DFT results

| Compound | Space group | Theory | Calculated minimum direct band gap [eV] |
|---|---|---|---|
| anticotunnite Li₂S | - | HSE06 hybrid DFT | 5.18 |
| tetragonal Li₂MgGeS₄ | I-4, tetragonal | HSE06 hybrid DFT | 4.17 |